First-principles data

monocalcium aluminate (CaAl2O4) [#14] by r2SCANh => magnetization M 0.00 μB/atom
Ca3LiN5Si2 [#15] by r²SCAN => magnetization M 0.00 μB/atom
protactinium diphosphide (PaP2) [#129] by r2SCAN+rVV10 => magnetization M 0.00 μB/atom
MgSb2Se4 [R-3m] by r2SCAN+rVV10 => magnetization M 0.00 μB/atom